Simulation summary

Calculations on a self-supporting (101)-cut sheet of orthorhombic HfO$_2$ (polar space group Pmn2_1, No. 31) made up of 4 layers of cations (indexing cell: 3.4 × 5.1 × 3.8 Å, surfaces: bare, face naming: by as-cut polarization) with PBEsol on r2SCAN+rVV10 geometries (remark: not checked against measurements; the film left that phase as it relaxed, and what it became depends on the search) yield a surface excess energy per unit area relative to the parent crystal, averaged over both sides of 1.385 J m⁻², an energy above the bulk monoclinic (P21/c) polymorph of 680.0 meV per cation and a vacuum level difference between the polar faces (positive minus negative) of 0.00 eV.
Calculations on a free-standing (101) slab of polar orthorhombic (Pca21) ZrO$_2$ with 8 cation layers (c as the polar axis, uptake of 3 HF per surface in a 37 Å² cell) with PBEsol on r2SCAN+rVV10 geometries (remark: not checked against measurements; includes the effect of the field from its faces' net charge; it may have no barrier to the lower form; only metastable) yield a surface excess energy per unit area relative to the parent crystal and gaseous HF at 0 K, averaged over both sides of -0.629 J m⁻², an energy above the monoclinic bulk (space group P21/c), with HF referenced to the free molecule at 0 K of -129.7 meV per cation and a [E(slab + n HF) − E(bare slab) − n E(HF)]/n of -1.861 eV.
Calculations on a free-standing (011) slab of polar orthorhombic (Pca21) Hf$_{0.5}$Zr$_{0.5}$O$_2$ with 8 cation layers (polar c axis, alternating Hf and Zr planes, 1×2 supercell, 3 OH⁻ adsorbed on the positive surface and 3 H⁺ on the negative surface per 75 Å² cell) with r2SCAN+rVV10 (remark: not checked against measurements; includes the effect of the field from its faces' net charge; it may have no barrier to the lower form; only metastable) yield a surface excess energy per unit area relative to the parent crystal and gaseous H$_2$O at 0 K, averaged over both sides of 1.224 J m⁻², an energy above the monoclinic bulk (space group P21/c), with H$_2$O referenced to the free molecule at 0 K of 396.6 meV per cation and a relative energy (vs. this slab's lowest-energy structure found) of 20 meV per cation.